According to r2SCAN+rVV10, the reaction ZrCp(NMe2)3 → Zr(C5H5)(NMe2)2* + NMe2* (dissociative adsorption) on bare Si(100), with buckled dimers (p(2×2)) (1.18 nm² cell) has a product bond length r(Zr–Si) for the newly formed bond of 2.69 Å and a product bond length r(N–Si) for the newly formed bond of 1.74 Å.